Computed values

Crystal	Space group	Functional	Result
NiAuBi3	P21/m	r2SCAN+rVV10	electrons per atom (filled shells, Ni 3d) 8.9; band centre from the Fermi level (filled shells, Ni 3d) -2.02 eV; electrons per atom (filled shells, Au 5d) 9.7; band centre from the Fermi level (filled shells, Au 5d) -4.70 eV; electrons per atom (filled shells, Bi 6s) 1.9; band centre from the Fermi level (filled shells, Bi 6s) -11.03 eV
intermetallic CrCo4Ni	P4/mmm	r²SCAN	electrons per atom (filled shells, Cr 3d) 5.3; band centre from the Fermi level (filled shells, Cr 3d) -2.18 eV; electrons per atom (filled shells, Co 3d) 7.7; band centre from the Fermi level (filled shells, Co 3d) -2.91 eV; electrons per atom (filled shells, Ni 3d) 8.8; band centre from the Fermi level (filled shells, Ni 3d) -2.44 eV
Ruddlesden–Popper TiLaKO4	-	r²SCAN	electrons per atom (filled shells, K 3p) 6.0; band centre from the valence band top (filled shells, K 3p) -11.80 eV; electrons per atom (filled shells, La 5d) 1.2; band centre from the valence band top (filled shells, La 5d) -1.99 eV; electrons per atom (filled shells, La 4f) 0.2; band centre from the valence band top (filled shells, La 4f) -1.14 eV
Sr3NiTc2O9	P-3m1	r2SCAN+U	electrons per atom (filled shells, Ni 3d) 8.1; band centre from the Fermi level (filled shells, Ni 3d) -4.08 eV; electrons per atom (filled shells, Tc 4d) 4.6; band centre from the Fermi level (filled shells, Tc 4d) -4.93 eV; electrons per atom (filled shells, O 2p) 5.1; band centre from the Fermi level (filled shells, O 2p) -4.17 eV
Ag2NpI8	C2/m	r2SCAN+rVV10	electrons per atom (filled shells, Ag 4d) 9.9; band centre from the valence band top (filled shells, Ag 4d) -3.27 eV; electrons per atom (filled shells, Np 6d) 2.4; electrons per atom (filled shells, Np 5f) 4.0; band centre from the valence band top (filled shells, Np 5f) -0.97 eV; electrons per atom (filled shells, I 5p) 5.2
Cs2BO3H	Pnma	r²SCAN	electrons per atom (filled shells, O 2p) 5.1; band centre from the valence band top (filled shells, O 2p) -2.48 eV
BaW6O18 (barium tungsten oxide)	C2/m	r2SCAN+U	electrons per atom (filled shells, Ba 5p) 5.9; band centre from the Fermi level (filled shells, Ba 5p) -13.28 eV; electrons per atom (filled shells, W 5d) 3.1; band centre from the Fermi level (filled shells, W 5d) -6.50 eV; electrons per atom (filled shells, O 2p) 4.9; band centre from the Fermi level (filled shells, O 2p) -5.15 eV
K2NaCdCl5 (potassium sodium cadmium chloride)	Cmc2_1	r2SCAN+rVV10	electrons per atom (filled shells, K 3p) 6.0; band centre from the valence band top (filled shells, K 3p) -11.08 eV; electrons per atom (filled shells, Cd 4d) 10; band centre from the valence band top (filled shells, Cd 4d) -6.44 eV; electrons per atom (filled shells, Cl 3p) 5.7; band centre from the valence band top (filled shells, Cl 3p) -0.99 eV
CeNaBrCl4	C2/m	r2SCAN+rVV10	electrons per atom (filled shells, Ce 5d) 2.0; electrons per atom (filled shells, Ce 4f) 1.0; band centre from the valence band top (filled shells, Ce 4f) -0.84 eV; electrons per atom (filled shells, Br 4p) 5.2; band centre from the valence band top (filled shells, Br 4p) -1.05 eV; electrons per atom (filled shells, Cl 3p) 5.4
Eu3Pd4P4	Pmmm	r²SCAN	electrons per atom (filled shells, Eu 5d) 1.7; electrons per atom (filled shells, Eu 4f) 6.8; band centre from the Fermi level (filled shells, Eu 4f) -0.28 eV; electrons per atom (filled shells, Pd 4d) 9.2; band centre from the Fermi level (filled shells, Pd 4d) -3.44 eV; electrons per atom (filled shells, P 3p) 3.6
intermetallic La2MgIr2	C2/c	r²SCAN	electrons per atom (filled shells, La 5d) 2.3; band centre from the Fermi level (filled shells, La 5d) -2.54 eV; electrons per atom (filled shells, La 4f) 0.2; band centre from the Fermi level (filled shells, La 4f) -2.05 eV; electrons per atom (filled shells, Ir 5d) 8.1; band centre from the Fermi level (filled shells, Ir 5d) -2.54 eV
AgCrZrS4 (silver chromium zirconium sulfide)	P2/m	r²SCAN	electrons per atom (filled shells, Ag 4d) 9.8; band centre from the valence band top (filled shells, Ag 4d) -3.34 eV; electrons per atom (filled shells, Cr 3d) 4.7; band centre from the valence band top (filled shells, Cr 3d) -2.36 eV; electrons per atom (filled shells, Zr 4d) 2.6; electrons per atom (filled shells, S 3p) 4.7
Eu3B4H12O3	Cmc2_1	r²SCAN	electrons per atom (filled shells, Eu 5d) 0.9; band centre from the valence band top (filled shells, Eu 5d) -6.86 eV; electrons per atom (filled shells, Eu 4f) 7.0; band centre from the valence band top (filled shells, Eu 4f) -0.24 eV; electrons per atom (filled shells, H 1s) 1.0; band centre from the valence band top (filled shells, H 1s) -7.25 eV
K2NaRhF6 (potassium sodium rhodium fluoride)	Fm-3m	r²SCAN	electrons per atom (filled shells, K 3p) 6.0; band centre from the valence band top (filled shells, K 3p) -12.30 eV; electrons per atom (filled shells, Rh 4d) 7.1; band centre from the valence band top (filled shells, Rh 4d) -1.88 eV; electrons per atom (filled shells, F 2p) 5.7; band centre from the valence band top (filled shells, F 2p) -4.11 eV
YRu2RhC (yttrium ruthenium rhodium carbide)	P4/mmm	r²SCAN	electrons per atom (filled shells, C 2p) 3.2; band centre from the Fermi level (filled shells, C 2p) -5.55 eV
Tl3YBi2Te6 (thallium yttrium bismuth telluride)	C2/m	r2SCAN+rVV10	electrons per atom (filled shells, Bi 6p) 2.5; electrons per atom (filled shells, Te 5s) 1.8; band centre from the valence band top (filled shells, Te 5s) -10.84 eV; electrons per atom (filled shells, Te 5p) 4.4; band centre from the valence band top (filled shells, Te 5p) -2.29 eV